Calculated properties

HSE06 hybrid DFT predicts that monoclinic Ca1 O4 Rb2 Th1 [P2/m] (+1.2% biaxial strain in the (010) plane) has a calculated smallest direct gap of 4.667 eV.

MACE-MPA-0 (machine-learned potential) gives trigonal Al1 Au1 Cu1 [P3m1] (remark: doubtful: the cell is unstable against strain in DFT) an elastic modulus C11 of 182.3 GPa, an elastic modulus C12 of 96.10 GPa, an elastic modulus C13 of 69.48 GPa, an elastic modulus C33 of 173.1 GPa and an elastic modulus C44 of 11.11 GPa.